{"formula": "perovskite KNbO3", "case": "(110) film at 0% biaxial strain, space group R3m, pseudocubic axes a ≤ b, single domain at 0 K and fixed strain", "xc": "LDA", "remark": "the same calculation in r2SCAN+rVV10 missed its lab check; the cell is polar, so this may be a frozen ferroelectric's response; one mode may be slightly unstable; r2SCAN+rVV10 missed a lab check of how strain shifts anatase's soft mode", "polarization induced by 1 MV/cm (normal to the film, in the softer sense) [μC/cm²]": 7.84, "energy density stored at 1 MV/cm (normal to the film, in the softer sense) [J/cm³]": 4.54}